[WC] Ga4N2PSb (Amm2): formation energy per atom = -0.11 eV atom⁻¹
[r2SCAN meta-GGA] monoclinic TaW2Ti4Cu2 (C2/m): formation energy per atom = 0.08 eV atom⁻¹